Computed values

crystal, method, result
O/Rh(1 ML)/Pt(111) (ε = +7%), "r2SCAN (VASP, four layers)", oxygen adsorption energy (θ = 1/4 ML) -2.84 eV; oxygen adsorption energy for the coverage step from 1/4 to 1/2 ML -2.27 eV; differential O adsorption energy from 1/2 to 1 ML -1.90 eV
departure of C₂H₄ from F₃Si-CH₂CH₂F, "CCSD(T) (PySCF, jul-cc-pV(D+d)Z)", activation barrier 1.197 eV
Σ7 (123) CSL boundary in molybdenum with solute C in interstitial void 1, "r2SCAN (CP2K, on a learned potential's structure, transmission mesh ang: 130)", RA 0.848 fΩ m²
"Si migration along the Si⁰–Si²⁺–O path at a rough Si(001)/SiO₂ interface (entry 30, Si–Si bond length 2.35 Å, Si–O–Si bond angle 144°)", "r2SCAN (VASP, relaxed, arrangements: 3, force limit: 0.015)", formation energy referenced to the atom in crystalline Si 3.35 eV
Σ19(116) grain boundary in Cu with C at interstitial site 1 and substitutional C at the loose site, "r2SCAN (our DFT code, on a learned potential's structure)", RA 0.397 fΩ m²
"P for Si in the film (site 2, with 4 Co and 2 Si as neighbours) at a contact of amorphous Co0.50Si0.50 on Si, sample 1", "HSE06 (our DFT code, unrelaxed, k points: 2)", segregation energy relative to the bulk -0.14 eV; electron injection barrier shift -0.05 eV
Ru (10-15) grain boundary with interstitial S at site 3 and substitutional O at the loose site, "r2SCAN (VASP, on a learned potential's structure, coarse mesh)", segregation energy normalized by the number of defects -1.45 eV
"As for Si in plane 4 (site 4, with 4 Si as neighbours) at a contact of amorphous Ti0.50Si0.50 on Si, sample 26", "r2SCAN (our DFT code, unrelaxed, k points: 4)", segregation energy relative to the bulk -0.15 eV; electron injection barrier shift -0.392 eV